Calculated properties

Within HSE06-D3(BJ) on r2SCAN+rVV10 geometries, a ZrS₂-supported HfSSe layer (Se-Hf-S bottom to top) under the AbC AcB → AbC BaC sliding transition (sites lettered from the bottom, anions in capitals, strained to a common lattice) (remark: not checked against measurements) is found to have a Δ(V_vac,top − V_vac,bottom) of -79.1 mV and a 2D ferroelectric polarization (half the magnitude of the out-of-plane dipole change per area on switching) of 0.350 pC/m. the gas-phase abstraction Rh(EtCp)(chd) + F → Rh(cyclo[CH2CHCHCHCHCH])(EtCp) + HF (chd: 1,3-cyclohexadiene) was studied in PBE0-D3(BJ)//ωB97X-D3(BJ) (remark: the same calculation in ωB97M-V missed its lab check on transition metals' reaction enthalpies), where its enthalpy of reaction at 298 K equals -214.7 kJ mol⁻¹. Within r2SCAN with HSE06 band edges + a polaron self-interaction correction, Zr-site Ca in ordered Hf₀.₅Zr₀.₅O₂ (space group No. 4) (an ordered alloy) (remark: a charge may not be stable) is found to have a zero-phonon energy for electron capture at a centre of charge -1 of 4.66 eV, a reorganization energy for electron capture by the q = -1 defect of 1.11 eV, an average phonon energy for electron capture in charge state -1 of 54 meV, a lower-bound estimate of the Huang–Rhys parameter S for electron trapping in charge state -1 of 20.5, a classical energy barrier to non-radiative electron capture by the defect in charge state -1 of 2.84 eV and a photoluminescence linewidth at 300 K for recombination of a conduction-band electron with the defect in charge state -1 of 0.65 eV. Te-site P adjacent to interstitial H in cubic CdTe (charge 0, atom: P with 1 H at 1.43 Å and 3 Cd at 2.54 Å, part of the defect) was studied in r2SCAN ΔSCF (remark: such values missed their lab check, which had only other elements), where its P 2p core-level binding energy shift relative to substitutional P on the Te site in charge state -1 equals 1.08 eV, its initial-state component of the P 2p XPS chemical shift, referenced to phosphorus substituting for tellurium in the -1 charge state equals 0.75 eV and its core-hole screening contribution to the P 2p binding-energy shift with respect to substitutional P_Te with charge -1 equals 0.33 eV. Within DD-PBE0 on HSE06 geometries, Mg on Ga's site next to interstitial Ga in β-Ga2O3 (space group C2/m) (charge +1, spin 1/2, on the Ga site with 6 O at a mean 2.00 Å, about C1 symmetry, nucleus: Mg with 6 O at 2.01 to 2.17 Å, part of the defect, 3.22 Å from the atom with the most spin) (remark: this charge is never the stable one; the sign means little, as η is near 1) is found to have a ²⁵Mg NQCC of -2.73 MHz. Within RPBE//rev-vdW-DF2, the O-transfer step from adsorbed CHCHO to the Rh(100) surface, CHCHO* → C₂H₂* + O* is found to have a barrier height from the adsorbed reactant to the transition state of 1.15 eV. The etch step *Al + *NH2 + HBr(g) → *Al-Br + NH3(g) (HBr turning NH2 into NH3; once the site has reacted with 1 HBr) on AlN(10-10), with one F on each top Al and one H on each top N (0.93 nm² cell) was studied in RPBE//r2SCAN+rVV10 (remark: not checked against measurements; the reference surface relaxed to a lower form), where its E_ads of the reactant (negative if bound) equals 0.07 eV. Within LAK on r2SCAN geometries, an O atom (bonded to 3 Ga; 2.46 Å from the defect) at an O vacancy holding two H (charge 0; as two H on metals; the missing O was bonded to 3 Ga; nearest metals Ga at 1.7 Å, Ga at 1.9 Å, Ga at 2.3 Å, Ga at 3.3 Å and Ga at 3.4 Å) in a-GaZnO (Ga:Zn = 5:1) (remark: such values missed their lab check; a learned potential made the glass) is found to have a ¹⁷O quadrupolar coupling constant C_Q of 3.27 MHz. Ge-site Ir in quartz-type GeO₂ was studied in DD-RSH-CAM (remark: this charge state isn't settled), where its nearest-neighbour Ir–O distance, charge state 0 equals 1.87 angstrom, its displacement of Ir from the lattice site in charge state 0 equals 0.08 angstrom, its nearest-neighbour Ir–O distance, charge state -1 equals 1.95 angstrom, its displacement of Ir from the lattice site in charge state -1 equals 0.10 angstrom, its nearest-neighbour Ir–O distance, charge state -3 equals 1.88 angstrom and its displacement of Ir from the lattice site in charge state -3 equals 0.68 angstrom. the metathesis reaction SiH₂I₂ + TiCl₄ → SiHClI₂ + TiHCl₃ in the gas phase was studied in CCSD(T)//ωB97X-D3(BJ) (remark: not checked against measurements), where its enthalpy of reaction at 298 K equals 86.4 kJ mol⁻¹. The recoil ejection of F from the surface of rearranged form of fluorinated wurtzite ZnO(10-10), with F (kick 25° from the outward normal at a random open azimuth to the F atom, which has 2 F-Zn bonds to the surface and is outermost, 1.34 nm² cell at 0 K) was studied in r2SCAN molecular dynamics (remark: not checked against measurements; a weaker kick sends it skimming sideways, and might free it in the end; from the kinematics of one elastic head-on hit from behind, so not a sputtering threshold), where its He ion energy required to give the threshold recoil in a head-on elastic collision equals 11.3 eV, its Ne ion energy required to give the threshold recoil in a head-on elastic collision equals 6.53 eV, its Ar ion energy required to give the threshold recoil in a head-on elastic collision equals 7.47 eV, its Kr ion energy required to give the threshold recoil in a head-on elastic collision equals 10.8 eV, its Xe ion energy required to give the threshold recoil in a head-on elastic collision equals 14.8 eV and its lowest primary electron energy able to impart the threshold recoil equals 53.7 keV. the MoCl₄* + Si* → MoCl₃* + SiCl* step on Mo/Si-terminated MoSi₂(110) (tetragonal phase) was studied in harmonic transition-state theory on RPBE//rev-vdW-DF2, where its common logarithm of the rate constant of the forward reaction in s⁻¹ per site, at 200 °C and unit coverages equals 1.6, its common logarithm of the rate constant of the forward reaction in s⁻¹ per site, at 300 °C and unit coverages equals 3.6, its common logarithm of the rate constant of the forward reaction in s⁻¹ per site, at 400 °C and unit coverages equals 5.1 and its lg(k_rev/s⁻¹) at 300 °C, site-normalised, unit coverages equals 5.7.